First-principles data

transition-state theory on optB88-vdW//r2SCAN+rVV10 predicts that the reaction Hf(NMe2)4 → Hf(NMe2)3* + NMe2* (Hf(NMe2)4 = tetrakis(dimethylamido)hafnium) at a full inhibitor layer of tris(dimethylamino)(methyl)silane (bound by SiMe(NMe2)3 → SiC5H15N2* + C2H6N*; 1.3 per nm²) on clean W(110) (1.48 nm² slab cell, gas phase at 10 Pa) (remark: not checked against measurements; the inhibitors move aside, over an unknown barrier; the product can fall back, so it assumes a further step that takes 1 s; with estimated vibrations) has a base-10 logarithm of the per-site net rate in s⁻¹ at 150 °C, assuming no competing reactions of -33.0, a base-10 logarithm of the per-site net rate in s⁻¹ at 250 °C, assuming no competing reactions of -30.5 and a base-10 logarithm of the per-site net rate in s⁻¹ at 350 °C, assuming no competing reactions of -28.7.
transition-state theory on rev-vdW-DF2//r2SCAN+rVV10 predicts that the reaction O-H* + Hf(NMe2)4 → O-Hf(NMe2)3* + HNMe2 (Hf(NMe2)4 = tetrakis(dimethylamido)hafnium) at a full inhibitor layer of 1,2-ethanedithiol (bound by ethanedithiol + OH* → C2H5S2* + H2O; 3.3 per nm²) on amorphous HfO₂ with 6.7 OH per 100 Å² of surface (1.19 nm² slab cell, gas phase at 10 Pa) (remark: not checked against measurements; a surface atom is drawn up, over an unknown barrier; from a constrained structure, not a true saddle; one patch of a glass that a learned potential made; with estimated vibrations) has a base-10 logarithm of the per-site net rate in s⁻¹ at 150 °C, assuming no competing reactions of -18.2, a base-10 logarithm of the per-site net rate in s⁻¹ at 250 °C, assuming no competing reactions of -15.8 and a base-10 logarithm of the per-site net rate in s⁻¹ at 350 °C, assuming no competing reactions of -14.1.
transition-state theory on rev-vdW-DF2//r2SCAN+rVV10 gives the reaction O-H* + MoO2Cl2 → O-MoO2Cl* + HCl at a full inhibitor layer of aniline (bound by aniline + OH* → C6H6N* + H2O; 3.6 per nm²), less one molecule per cell, on OH-terminated wz-CoO(0001), 5.7 bridge-bonded OH per nm², a model for cobalt's native oxide (1.40 nm² slab cell, gas phase at 10 Pa) (remark: not checked against measurements; the reference layer relaxed to a lower form; this method nearly closes the oxide's gap; with estimated vibrations) a base-10 logarithm of the per-site net rate in s⁻¹ at 250 °C, assuming no competing reactions of 0.3, a base-10 logarithm of the per-site net rate in s⁻¹ at 400 °C, assuming no competing reactions of 2.9 and a base-10 logarithm of the per-site net rate in s⁻¹ at 550 °C, assuming no competing reactions of 2.9.
transition-state theory on HSE06-D3(BJ)//r2SCAN+rVV10 gives the reaction C9H22NO3Si* → C9H20O3Si + NH2* at a full inhibitor layer of (3-aminopropyl)triethoxysilane (bound by APTES → SiC9H22NO3* + H*; 1.7 per nm²) on amorphous Si3N4 with 4.3 NH2 and 4.3 NH per nm² (1.16 nm² cell) (remark: r2SCAN+rVV10 missed its lab check on layers' densities and losses; its edge-sharing tetrahedra may be unusually reactive; one patch of a glass that a learned potential made; the slab has a lower form) a base-10 logarithm of the per-site net rate in s⁻¹ at 150 °C, assuming no competing reactions of -20.9, a base-10 logarithm of the per-site net rate in s⁻¹ at 250 °C, assuming no competing reactions of -14.5, a base-10 logarithm of the per-site net rate in s⁻¹ at 350 °C, assuming no competing reactions of -10.2 and a base-10 logarithm of the per-site net rate in s⁻¹ at 450 °C, assuming no competing reactions of -7.0.
transition-state theory on rev-vdW-DF2//r2SCAN+rVV10 predicts that the reaction O-H* + Ru(EtCp)(NC4H4) → O-Ru(NC4H4)* + EtCpH (Ru(EtCp)(NC4H4) = (ethylcyclopentadienyl)(pyrrolyl)ruthenium) on amorphous WO3 with 4.1 OH per nm² (a model of tungsten's native oxide) (1.46 nm² cell, gas at 10 Pa) (remark: this method missed its lab check on sticking probabilities; a lower path may exist; one patch of a glass that a learned potential made) has a base-10 logarithm of the per-site net rate in s⁻¹ at 150 °C, assuming no competing reactions of -9.3, a base-10 logarithm of the per-site net rate in s⁻¹ at 250 °C, assuming no competing reactions of -6.6, a base-10 logarithm of the per-site net rate in s⁻¹ at 350 °C, assuming no competing reactions of -4.9 and a base-10 logarithm of the per-site net rate in s⁻¹ at 450 °C, assuming no competing reactions of -3.8.
transition-state theory on rev-vdW-DF2//r2SCAN+rVV10 gives the reaction MoCl5 → MoCl4* + Cl* at a full inhibitor layer of butanal (bound by butanal → C4H7O* + ½ H2; 6.1 per nm²), less one molecule per cell, on bare Co(0001) (1.47 nm² cell, gas at 10 Pa) (remark: not checked against measurements; a higher saddle may lie on the way; its electronic state is in doubt; no saddle was found; the adsorbed precursor is ionized, so this holds only at about one per cell; the inhibitors move aside, over an unknown barrier; the product can fall back, so it assumes a further step that takes 1 s; the products lie above the transition state; the rate leaves out the wait in a deeper state, so may be far too fast; the reference layer relaxed to a lower form; with estimated vibrations) a base-10 logarithm of the per-site net rate in s⁻¹ at 250 °C, assuming no competing reactions of -4.5, a base-10 logarithm of the per-site net rate in s⁻¹ at 400 °C, assuming no competing reactions of -6.7 and a base-10 logarithm of the per-site net rate in s⁻¹ at 550 °C, assuming no competing reactions of -8.0.
transition-state theory on HSE06-D3(BJ)//r2SCAN+rVV10 gives the reaction [C4H9S]* + HfCl4 → Cl* + [C4H9S]HfCl3 at a full inhibitor layer of butanethiol (bound by BuSH + OH* → C4H9S* + H2O; 5.5 per nm²), less one molecule per cell, on hydroxylated wurtzite ZnO(0001), with 5.6 bridging OH per nm² (1.44 nm² cell, gas at 10 Pa) (remark: not checked against measurements; no saddle was found; other bonds change too; the adsorbed product is only the whole precursor, with a bridging ligand; the polar slab has an unscreened field; the products lie above the transition state; with estimated vibrations) a base-10 logarithm of the per-site net rate in s⁻¹ at 150 °C, assuming no competing reactions of -9.3, a base-10 logarithm of the per-site net rate in s⁻¹ at 250 °C, assuming no competing reactions of -6.4 and a base-10 logarithm of the per-site net rate in s⁻¹ at 350 °C, assuming no competing reactions of -4.4.
transition-state theory on r2SCAN+rVV10 gives the reaction Mo(CO)6 → Mo(CO)5* + CO* at a full inhibitor layer of octylphosphonic acid (bound by OctPO3H2 → PC8H18O3* + ½ H2; 5.9 per nm²), less one molecule per cell, on clean Mo(110) (1.54 nm² slab cell, gas phase at 10 Pa) (remark: not checked against measurements; from a constrained structure, not a true saddle; other bonds change too; the final products' energy is unknown; the inhibitors move aside, over an unknown barrier; the reference layer relaxed to a lower form; the top may be a constrained point on the way into the layer; with estimated vibrations) a base-10 logarithm of the per-site net rate in s⁻¹ at 150 °C, assuming no competing reactions of -41.8, a base-10 logarithm of the per-site net rate in s⁻¹ at 250 °C, assuming no competing reactions of -34.5 and a base-10 logarithm of the per-site net rate in s⁻¹ at 350 °C, assuming no competing reactions of -29.5.